DFT results

Sr2TiSnO6 in Fm-3m, no. 225 by PBEsol → formation energy -2.76 eV per atom
rock-salt yttrium monosulfide (001) surface, 8.3 Å film by r²SCAN+rVV10 → electronic density of states near the Fermi level (within about 0.2 eV) 0.315 states/eV per atom
Y2ScAlN4 (11-20) surface in R3m, no. 160, 8.2 Å film by HSE06 → calculated electronic band gap 1.56 eV
CoPd in R-3m, no. 166, Pd_{Co}^{0}, 32-atom cell by PBEsol → electronic density of states near the Fermi level (within about 0.4 eV) 1.176 states/eV per atom, near-E_F spin polarization -68.14 %, net spin magnetic moment per cell 32.68 μ_B, highest spin moment of any atom 1.892 μ_B